{"compound": "ZrCuAg", "space_group": "P4/nmm", "method": "EAM (force field)", "lowest zone-centre optic mode frequency (negative when imaginary) [cm-1]": 73.98}
{"compound": "YCoAl₂", "space_group": "Cmcm", "system": "+1.5% uniaxial strain along [100], other dimensions held", "method": "PET-OMat-S (machine-learned potential)", "lowest zone-centre optic mode frequency (negative when imaginary) [cm-1]": 111.4}
{"compound": "Y₂LuAlO₆", "space_group": "R3̄", "method": "SevenNet-l3i5+D3(BJ) (machine-learned potential)", "lowest zone-centre optic mode frequency (negative when imaginary) [cm-1]": 123.3}
{"compound": "Y₃GaO₆", "space_group": "Cmc2₁", "system": "at 12 GPa", "method": "r2SCAN meta-GGA", "lowest zone-centre optic mode frequency (negative when imaginary) [cm-1]": 96.39, "mean high-frequency relative permittivity": 3.880, "zero-frequency electronic refractive index (directional average)": 1.970}
{"compound": "TaPd", "space_group": "P4/nmm", "system": "+3% biaxial strain in the (001) plane, other dimensions held", "method": "EAM (force field)", "remark": "doubtful: it relaxed to a cell whose proportions differ from the given one's by over 8%", "lowest zone-centre optic mode frequency (negative when imaginary) [cm-1]": 102.7}
{"compound": "MgZrZn", "space_group": "P4/nmm", "system": "+1.2% biaxial strain in the (001) plane", "method": "HSE06 hybrid DFT", "lowest zone-centre optic mode frequency (negative when imaginary) [cm-1]": 84.38}
{"compound": "YHBrI", "space_group": "P6₃mc", "system": "+2% uniaxial strain along [0001], other dimensions held", "method": "rVV10", "lowest zone-centre optic mode frequency (negative when imaginary) [cm-1]": 14.76}
{"compound": "MgTiO₃ (magnesium titanate)", "space_group": "Cmcm", "method": "r2SCAN meta-GGA", "lowest zone-centre optic mode frequency (negative when imaginary) [cm-1]": -87.79, "mean high-frequency relative permittivity": 5.184, "zero-frequency electronic refractive index (directional average)": 2.277, "measured": "MgTiO3 (geikielite (hexagonal), R-3): refractive index 2.19 (mean index)"}